{"formula": "InGaN2", "sg": "Pmc2_1, #26", "case": "+1.5% uniaxial strain along [010]", "xc": "PBEsol", "longest distance from N to its first shell of neighbours [Å]": 2.172, "mean transverse strain [%]": -0.434}
{"formula": "lanthanum tantalate (LaTaO4)", "sg": "P2/c, #13", "case": "on the lattice of YTaO4", "xc": "r²SCAN", "remark": "doubtful", "hole mass (harmonic mean over directions) [m_e]": 1.191}
{"formula": "BaSrAl7Ge", "sg": "P4mm, #99", "xc": "PBE", "density of states within about 0.2 eV of the Fermi level [states/eV per atom]": 0.346}
{"formula": "Al2SeS", "sg": "R3m, #160", "xc": "r2SCAN+rVV10", "volume [Å³ per atom]": 23.3}
{"formula": "MnAuSb", "sg": "P4/nmm, #129", "xc": "r²SCAN", "remark": "doubtful: it includes the strain energy of another functional's geometry", "energy of formation [eV per atom]": 0.13}
{"formula": "Ta4Nb2N3", "sg": "Cm, #8", "case": "+2% biaxial strain in the (001) plane", "xc": "PBEsol", "volume [Å³ per atom]": 13.4}
{"formula": "Mg4SeTe3", "sg": "Cm, #8", "case": "+3% biaxial strain in the (001) plane", "xc": "B3LYP", "computed smallest direct gap [eV]": 3.056}
{"formula": "Bi2FeAlO6", "sg": "C2/m, #12", "case": "at 8 GPa", "xc": "PBEsol", "remark": "doubtful", "net moment [μB per atom]": 0.24}
{"formula": "TiMo", "sg": "C2/m, #12", "case": "+2.25% uniaxial strain along [001], other dimensions held", "xc": "LDA", "density of states within about 0.2 eV of the Fermi level [states/eV per atom]": 1.359, "energy relative to the unstrained cell [meV/atom]": 4.633, "uniaxial stress, positive in tension [GPa]": 5.218}
{"formula": "Hf3Cu4Ge2", "sg": "P-62m", "case": "+3.6% uniaxial strain along [11-20], other dimensions held", "xc": "LDA", "density of states within about 0.2 eV of the Fermi level [states/eV per atom]": 0.348, "energy relative to the unstrained cell [meV/atom]": 14.49, "uniaxial stress, positive in tension [GPa]": 8.347}
{"formula": "ScY2AlO6", "sg": "P-6m2, #187", "case": "on the lattice of ScIn2AlO6", "xc": "MACE-MPA-0+D3(BJ) (machine-learned potential)", "elastic constant C44 [GPa]": 94.07, "Poisson's ratio (Hill average)": 0.338, "longitudinal speed of sound in a polycrystal [km/s]": 7.997, "transverse speed of sound in a polycrystal [km/s]": 3.959, "elastic Debye temperature [K]": 577.1}
{"formula": "TaNbNi2Al4", "sg": "Cm", "case": "at 10 GPa", "xc": "PBEsol", "longest distance from Ta to its first shell of neighbours [Å]": 2.742, "change in volume [%]": -5.657}
{"formula": "Sn3Si5", "sg": "P-43m", "case": "+2.4% uniaxial strain along [111], other dimensions held", "xc": "MACE-MPA-0 (machine-learned potential)", "energy relative to the unstrained cell [meV/atom]": 5.053, "uniaxial stress, positive in tension [GPa]": 2.542}
{"formula": "ZrSi2O6", "sg": "C222, #21", "case": "-1.2% biaxial strain in the (001) plane", "xc": "PBEsol", "mean electron mass [electron masses]": 0.62}
{"formula": "ferroelectric LiTaO3", "sg": "R3c", "xc": "r²SCAN", "lowest optical phonon at the zone centre (negative if imaginary) [cm⁻¹]": 144.3}
{"formula": "molybdenum disulfide (MoS2)", "case": "freestanding sheet", "xc": "HSE06", "work function [eV]": 6.02}
{"formula": "L12 MnNi3", "xc": "PBE", "energy of formation [eV per atom]": -0.11}
{"formula": "Mn5Co4Ni", "sg": "P4/mmm, #123", "xc": "PBEsol", "density [g/cm³]": 8.398, "mean distance to the nearest neighbour [Å]": 2.442, "lattice constant a [Å]": 2.825, "lattice constant c [Å]": 14.10, "mean distance from the Mn site to its 8 nearest neighbours [Å]": 2.445}
{"formula": "potassium selenide (K2Se)", "sg": "P6_3/mmc, #194", "case": "at 0.5 GPa", "xc": "PBE", "hole mass (harmonic mean over directions) [m_e]": 0.588}
{"formula": "titanium orthosilicate (TiSiO4)", "sg": "P2_1/c, #14", "case": "on the lattice of SnSiO4", "xc": "PBEsol", "hole mass (harmonic mean over directions) [m_e]": 1.830}
{"formula": "NaAuRe2O8", "sg": "I-4", "xc": "GLLB-SC", "computed smallest direct gap [eV]": 2.701}
{"formula": "cubic perovskite cesium lead fluoride", "xc": "PET-MAD-S 1.6 (machine-learned potential)", "energy of formation [eV per atom]": -2.72}
{"formula": "Ni2PClBr2", "case": "sheet, -1.5% uniaxial strain in its plane, at right angles to a shortest lattice vector", "xc": "RPBE", "density of states within about 0.2 eV of the Fermi level [states/eV per atom]": 0.407, "spin polarisation near the Fermi level [%]": 4.84, "largest spin moment on one atom [μB]": 0.847, "uniaxial stress, positive in tension [N/m]": -0.770}
{"formula": "CuAu-ordered GaAlAs2", "sg": "P-4m2", "case": "+2% biaxial strain in the (001) plane", "xc": "PBEsol", "volume [Å³ per atom]": 23.4}